First-principles data

We ran DFT-r2SCAN on the (Mn_i–B_Si) defect complex in diamond cubic silicon (Fd-3m) (spin-polarized, total moment 5 μB at charge state +1 and 4 μB at charge state 0) (remark: such barriers missed their lab check, and real ones can be far lower) and found that its Marcus-theory energy barrier to electron capture, initial charge +1 is 0.45 eV, its E_b,p (classical, CC diagram, q = 0 before capture) is 0.31 eV and its activation barrier for capture of a hole at charge 0, Marcus model is 0.36 eV.
We ran r2SCAN+rVV10 on monoclinic (P21/c) Hf0.75Zr0.25O2 with Mg on 6.25% of the cation sites and compensating vacancies on 3.12% of the O sites (stress-free, one quasi-random Hf23Zr7Mg2O62 cell) and found that its mean Z* of Mg is 2.24 e, its mean Z* of Hf is 5.08 e, its mean Z* of Zr is 5.15 e and its mean Z* of O is -2.54 e.
We ran rev-vdW-DF2 on an ordered monolayer of the alkyne C6H10 (R-C≡CH → RCC* + ½ H2, R = butyl) on clean aluminum (111) surface (packing density 3.63 molecules/nm², 1 per supercell) (remark: not checked against measurements; a thicker slab binds a little more weakly) and found that its reaction energy per molecule relative to the uncoated surface and gas-phase molecules (negative = favorable) is -0.83 eV and its reaction energy per unit area relative to the uncoated surface and gas-phase molecules (negative = favorable) is -3.0 eV/nm².
When the gas-phase reaction Si(NMe2)3(OAc) → Si(NMe2)3 + OAc is calculated with CCSD(T)//PBE0-D3(BJ) (remark: not checked against measurements; the program warned about an electronic state), the BDE_298 is 526.9 kJ mol⁻¹.
We ran RPBE-D3//r2SCAN+rVV10 on ZrCp(NMe2)3 adsorbed on bare β-Ga2O3(010) (molecularly adsorbed at 0.73 per nm²) (remark: not checked against measurements; the surface is metastable, as it has a lower form; a bond of the surface opens) and found that its electronic adsorption energy ΔE_ads, exothermic negative is -3.96 eV.
We ran DFT-r2SCAN on an excess boron atom in a-WSi2 (in one cell, at the most stable site, with nearby atoms Si 1.99, Si 2.03, Si 2.04, Si 2.14, W 2.27, W 2.29 Å away) (remark: a learned potential made the glass) and found that its B net atomic charge (Bader partitioning) is -1.90 e, its estimated boron partial volume v_B is 6.4 Å³ and its maximum host-atom displacement (Si atom) is 1.08 angstrom.
We ran HSE06 ΔSCF on r2SCAN geometries on a Ga atom (with a share of the trapped electrons; neighbours O at 1.91, 1.93 and 1.98 Å; nearest metal Zn at 2.46 Å; 1.99 Å from the defect) at an O vacancy holding one H (charge -1; as H on metal; the missing O was bonded to 1 In, 2 Ga and 1 Zn; nearest metals Zn at 1.6 Å, Ga at 2.0 Å, Ga at 2.1 Å, In at 2.5 Å and Ga at 2.9 Å) in amorphous In-Ga-Zn oxide (In:Ga:Zn = 2:3:1) (remark: not checked against measurements; a learned potential made the glass; it may ionize in a larger cell; metals trap two of the electrons, and in HSE06 such forms are almost never as stable as charge +1; without the cell's charged background, about 0.2 eV higher per unit of positive charge) and found that its E_B(Ga 2p) − ⟨E_B(Ga 2p, defect-free film)⟩ is -0.89 eV.
We ran DFT-PBEsol on perovskite SrTiO3 with 4 Bi for Sr and 4 Sc for Ti in 8 formula units (one quasi-random cell, stress-free) (remark: not checked against measurements) and found that its energy measured from the phase-separated perovskites 0.5 SrTiO3 + 0.5 BiScO3 is 90.5 meV per formula unit.